Computed values

With r2SCAN meta-GGA, we obtain for Mn3Pd5 (Cmmm) a second-order elastic constant C11 of 203 GPa, a second-order elastic constant C12 of 135 GPa, a second-order elastic constant C13 of 131 GPa, a second-order elastic constant C22 of 205 GPa, a second-order elastic constant C23 of 106 GPa and a second-order elastic constant C33 of 202 GPa.